MgTe (space group Pmmn) | r²SCAN (remark: without LO-TO splitting) | highest Γ-point phonon frequency 291 cm-1
tetragonal PdMoZr₂ (space group P4/mmm), lattice parameters set to Ti₂MoPd values | HSE (remark: without LO-TO splitting) | highest Γ-point phonon frequency 287 cm-1
ZrTiSe4Br4 (space group C2) | rVV10 (remark: without LO-TO splitting) | highest Γ-point phonon frequency 307 cm-1
trigonal Pt₉NiMn₂ (space group P3̄m1), biaxially strained by +0.8% in the (0001) plane | GGA-PBEsol (remark: without LO-TO splitting) | highest Γ-point phonon frequency 217 cm-1
hexagonal Al₄SiC₄, under uniaxial strain of +1.5% in the [112̄0] direction | r²SCAN (remark: without LO-TO splitting) | highest Γ-point phonon frequency 916 cm-1
trigonal Ga₅InP₃Sb₃ (space group P3m1) | MACE-MPA-0 (machine-learned potential) (remark: without LO-TO splitting) | highest Γ-point phonon frequency 331 cm-1
orthorhombic PtV₅ (space group Cmmm) | HSE (remark: without LO-TO splitting) | highest Γ-point phonon frequency 313 cm-1
rhombohedral Bi₂S₂Se (space group R3̄m), +1.6% [11̄00] uniaxial strain, lateral dimensions fixed | r2SCAN+D3(BJ) (remark: without LO-TO splitting) | highest Γ-point phonon frequency 255 cm-1